Calculated properties

Crystal; System; Method; Remark; Result
an O vacancy in amorphous InGaZnO4 of low density (5.53 g/cm³); 168-atom sample no. 7; r2SCAN + transition-state theory; "a learned potential made the glass; not checked against measurements"; "log10 of the defect's diffusivity in cm²/s (charge +2, at 100 °C) -23.1; log10 of the defect's diffusivity in cm²/s (charge +2, at 200 °C) -18.5; log10 of the defect's diffusivity in cm²/s (charge +2, at 300 °C) -15.5; log10 of the defect's diffusivity in cm²/s (charge +2, at 400 °C) -13.4"
oxygen vacancy in amorphous In–Ga–Zn–O (In:Ga:Zn = 3:1:1); 168-atom model no. 5; HISS + transition-state theory with r2SCAN prefactors; "a learned potential made the glass; not checked against measurements; corrected for the glass's own relaxation"; "log10 of the defect's diffusivity in cm²/s (at 100 °C, Fermi level at the conduction band minimum, with trapping at charge 0) -20.0; log10 of the defect's diffusivity in cm²/s (at 200 °C, Fermi level at the conduction band minimum, with trapping at charge 0) -15.8; log10 of the defect's diffusivity in cm²/s (at 300 °C, Fermi level at the conduction band minimum, with trapping at charge 0) -13.1; log10 of the defect's diffusivity in cm²/s (at 400 °C, Fermi level at the conduction band minimum, with trapping at charge 0) -11.2"